Q: What does rMS-RPBEl give for a neutral Ag vacancy defect (Vac$_{Ag}$) (site 4 of 5) in tetragonal Mg$_{3}$Ag$_{12}$Al [P4/mmm] (32-atom cell, from the pure elements) (remark: doubtful: it includes the strain energy of another functional's geometry)?
A: The formation energy is 0.84 eV.

Q: What does rev-vdW-DF2 give for a neutral Si-on-Ge antisite defect (Si$_{Ge}$) in tetragonal LaIrGe$_{2}$Si [I4mm] (25-atom cell, from the pure elements) (remark: doubtful: it includes the strain energy of another functional's geometry)?
A: The formation energy is -0.29 eV.

Q: What does r2SCAN give for a neutral Mn vacancy defect (Vac$_{Mn}$) (next to 6 Co and 6 Ni) in orthorhombic Mn$_{3}$Co$_{4}$Ni$_{5}$ [Amm2] (24-atom cell, from the pure elements) (remark: doubtful)?
A: The formation energy is 2.47 eV.

Q: What does r2SCAN give for a neutral Si vacancy defect (Vac$_{Si}$) (site 3 of 5) in trigonal Si$_{5}$C$_{3}$ [P3m1] (32-atom cell, Si-rich)?
A: The formation energy is -2.15 eV.

Q: What does HSE06 give for a neutral Te-on-In antisite defect (Te$_{In}$) (site 1 of 2) in monoclinic La$_{2}$YIn$_{3}$Te$_{6}$ [C2/m] (36-atom cell, from the pure elements) (remark: doubtful: it includes the strain energy of another functional's geometry)?
A: The formation energy is 1.31 eV.

Q: What does HSE06+D3(BJ) give for a neutral Se vacancy defect (Vac$_{Se}$) (next to 3 Sn) in monoclinic TaSn$_{3}$S$_{4}$Se$_{4}$ [P2/m] (24-atom cell, from the pure elements) (remark: doubtful: it includes the strain energy of another functional's geometry)?
A: The formation energy is 2.27 eV.

Task: estimate the LDA result for a neutral Ge-on-Se antisite defect (Ge$_{Se}$) (site 1 of 8) in monoclinic ordered Sn$_{0.5}$Ge$_{0.5}$Se [Cm] (48-atom cell, from the pure elements) (remark: doubtful: it includes the strain energy of another functional's geometry).
Answer: formation energy 1.66 eV

Task: estimate the HSE06 result for a neutral Al vacancy defect (Vac$_{Al}$) in tetragonal Pd$_{9}$Al$_{2}$Bi [P4/mmm] (48-atom cell, from the pure elements) (remark: doubtful: it includes the strain energy of another functional's geometry).
Answer: formation energy 3.78 eV

Task: estimate the PBEsol result for a neutral Co vacancy (4-fold site) in TiCo2NiSi2 [Pmn21] (24-atom cell, from the pure elements).
Answer: formation energy 1.40 eV

Task: estimate the optPBE-vdW result for a neutral Pd-on-vanadium antisite defect (Pd$_{V}$) in tetragonal VPd$_{2}$NiGe$_{2}$ [P-4m2] (24-atom cell, from the pure elements) (remark: doubtful: it includes the strain energy of another functional's geometry).
Answer: formation energy -1.17 eV

Task: estimate the N12 result for a neutral O vacancy (next to 1 Ta) in Sr2TaO4 [I4/mmm] (35-atom cell, from the pure elements) (remark: doubtful: it includes the strain energy of another functional's geometry).
Answer: formation energy 5.41 eV

Task: estimate the MACE-MPA-0 (machine-learned potential) result for a neutral Ni-on-Fe antisite defect (Ni$_{Fe}$) in tetragonal FeRhNi$_{2}$ [I4/mmm] (36-atom cell, from the pure elements).
Answer: formation energy 0.22 eV

Task: estimate the r2SCAN result for a neutral La vacancy defect (Vac$_{La}$) (next to 2 Pt, 1 Rh and 3 Te) in monoclinic La$_{4}$RhPtTe$_{2}$ [P2/m] (32-atom cell, from the pure elements).
Answer: formation energy 3.58 eV

Q: What does AM05 give for neutral interstitial K (K$_{i}$) in orthorhombic RbKZnGe [Amm2] (32-atom cell, from the pure elements) (remark: doubtful: it includes the strain energy of another functional's geometry)?
A: The formation energy is 1.37 eV.

Task: estimate the HSE06 result for a neutral H interstitial in MgBiO3 [R-3] (70-atom cell, from the pure elements) (remark: doubtful: it includes the strain energy of another functional's geometry).
Answer: formation energy -0.67 eV

Task: estimate the PBEsol result for a neutral Al vacancy defect (Vac$_{Al}$) (site 2 of 4) in trigonal Ga$_{2}$Al$_{4}$AsSb$_{5}$ [P3m1] (36-atom cell, from the pure elements) (remark: doubtful).
Answer: formation energy 2.11 eV

Task: estimate the PET-OMat-S (machine-learned potential) result for a neutral Sc-on-In antisite defect (Sc$_{In}$) (site 1 of 2) in rhombohedral NaScIn$_{2}$Cl$_{6}$ [R3] (30-atom cell, from the pure elements).
Answer: formation energy -0.51 eV

Q: What does PBEsol give for a neutral As-on-In antisite defect (As$_{In}$) in orthorhombic ordered In$_{0.25}$Ga$_{0.75}$As [Pmm2] (32-atom cell, from the pure elements)?
A: The formation energy is 1.61 eV.

Q: What does PBEsol give for a neutral Ir vacancy in IrGe2 [Fm-3m] (24-atom cell, Ge-rich)?
A: The formation energy is 1.22 eV.

Task: estimate the PBEsol result for a neutral Ir vacancy defect (Vac$_{Ir}$) (site 4 of 4) in tetragonal Nb$_{2}$CrIr$_{9}$ [P4/mmm] (48-atom cell, from the pure elements).
Answer: formation energy 3.22 eV

Task: estimate the WC result for a neutral Zn-on-Ag antisite defect (Zn$_{Ag}$) in rhombohedral BaAgZn$_{2}$ [R-3m] (32-atom cell, from the pure elements) (remark: doubtful: it includes the strain energy of another functional's geometry).
Answer: formation energy 0.11 eV

Q: What does mBEEF give for a neutral P-on-Al antisite defect (P$_{Al}$) in hexagonal Ti$_{6}$Al$_{2}$P [P-62m] (54-atom cell, from the pure elements) (remark: doubtful: it includes the strain energy of another functional's geometry)?
A: The formation energy is -2.21 eV.

Task: estimate the r2SCAN result for a neutral Ag-on-Pd antisite defect (Ag$_{Pd}$) (next to 2 Ag and 10 Pd) in cubic Pd$_{7}$Ag [Fm-3m] (32-atom cell, Pd-rich).
Answer: formation energy 0.06 eV

Q: What does r2SCAN give for a neutral Y-on-Ga antisite defect (Y$_{Ga}$) in rhombohedral ordered YGa$_{1.5}$Al$_{1.5}$ [R-3m] (32-atom cell, from the pure elements)?
A: The formation energy is -0.02 eV.